PBEsol run on Mo4SSeTe6, neutral tellurium-site vacancy (VTe) (site 3 of 6) in a sheet, 24-atom supercell (remark: doubtful) finished: E_vac − EF = 4.79 eV